Simulation summary

an independent-particle absorption spectrum (r2SCAN, shifted to G0W0's gap) predicts that Ba2 H6 Mg1 [P3̄m1] (gap: G0W0, wavelength: 589, thickness: 500) has a computed optical absorption edge minus bandgap of 0.19 eV, a n at 589 nm of 2.00 and a Δn at 589 nm of 0.023. an independent-particle absorption spectrum (r2SCAN, shifted to HSE06's gap) predicts that wurtzite-derived Mg₂SbN₃ [Cmc2₁] (gap: HSE06, wavelength: 775, thickness: 500) has a computed optical absorption edge minus bandgap of 0.05 eV, a n at 775 nm of 2.23 and a Δn at 775 nm of 0.056. an independent-particle absorption spectrum (r2SCAN+rVV10, shifted to HSE06's gap) predicts that Ga3 K1 [I4̄m2] has a computed optical absorption edge minus bandgap of 0.11 eV, a Δn at 589 nm of 1.904 and a n at 589 nm of 5.09. an independent-particle absorption spectrum (r2SCAN, shifted to HSE06's gap) gives Sr3Si2As4 [C2/c] (gap: HSE06, wavelength: 589, thickness: 500) a computed optical absorption edge minus bandgap of 0.37 eV, a n at 589 nm of 3.58 and a Δn at 589 nm of 0.388.